Simulation summary

Compound; Symmetry; System; Functional; Remark; Result
AlN(10-10), with one NH2 on each top Al and one H on each top N, after adsorbing 8.6 HCl per nm²; -; 0.93 nm² cell; r2SCAN+rVV10; from a provisional projection; "H-N ICOHP (avg.), added H attached to 1 N -8.41 eV; ⟨ICOBI⟩(H–N), added H, CN_N = 1 0.79"
wurtzite gallium(III) nitride; -; Mn dopant on a Ga site (Mn_Ga); HSE; this method missed its lab check on levels; FWHM at 300 K of the luminescence from electron capture by a centre of charge 0 0.57 eV
a-In–Ga–Zn–O with cation ratio In:Ga:Zn = 4:2:3; -; "O atom (bonded to 1 In and 2 Zn; to 2 In and 2 Zn without the defect; 2.71 Å from the defect) at an O vacancy holding one H (charge -1; as H on metal; the missing O was bonded to 3 In and 1 Zn; nearest metals In at 1.9 Å, In at 2.2 Å, In at 2.2 Å, In at 2.4 Å and Zn at 2.9 Å)"; LAK on r2SCAN geometries; "such values missed their lab check; a learned potential made the glass; it may ionize in a larger cell; metals trap two of the electrons, and in HSE06 such forms are almost never as stable as charge +1"; electric quadrupole coupling constant C_Q of the O-17 nucleus 3.59 MHz
the reaction CHCHCHC* → CCHCHC* + H* on Si-terminated NbSi2(10-12); -; -; optB88-vdW//rev-vdW-DF2; the same calculation in rev-vdW-DF2 missed its lab check; energy barrier for the surface reaction from the adsorbed initial state 0.86 eV
Fe on Mo's site beside a vacancy of S in free-standing monolayer 2H-MoS2; -; -; r2SCAN+rVV10 + spin-orbit coupling; such values missed their lab check; "(-/2-) CTL above the VBM 2.40 eV; (-/2-) CTL below the CBM -0.67 eV; ε(-1/-2) − E_vac -3.72 eV"
Os (osmium); P6_3/mmc, #194; freestanding 4.97 nm thick membrane with (0001) surface orientation, made, thickness of 23 atomic planes; r²SCAN; this method missed its lab check on elements' work functions; electron work function 5.35 eV
gaseous NbFCl2; -; name: dichlorofluoroniobium; r2SCAN-D4//ωB97X-D3(BJ); not checked against measurements; "IE_v 8.23 eV; IE_ad 8.04 eV; electron affinity (vertical) 1.27 eV; adiabatic electron affinity E_ea 1.65 eV; anion vertical detachment energy 2.07 eV"
amorphous WO3 with 4.1 OH per nm² (a model of tungsten's native oxide); -; "reaction [C4H12NSi]H* + MoO2Cl2 → [C4H12NSi]MoO2Cl* + HCl at a full inhibitor layer of bis(dimethylamino)dimethylsilane (bound by SiMe2(NMe2)2 + 2 H* → SiC4H13N* + C2H7N; 2.0 per nm²), 1.46 nm² cell, gas at 10 Pa"; transition-state theory on r2SCAN+rVV10; "not checked against measurements; a product has no bond to the surface, and might desorb; from a constrained structure, not a true saddle; one patch of a glass that a learned potential made; other bonds change too; the reference layer relaxed to a lower form; with estimated vibrations"; "lg(r_net / s⁻¹) per site, competing pathways excluded, T = 250 °C -0.9; lg(r_net / s⁻¹) per site, competing pathways excluded, T = 400 °C -0.9; lg(r_net / s⁻¹) per site, competing pathways excluded, T = 550 °C -0.8"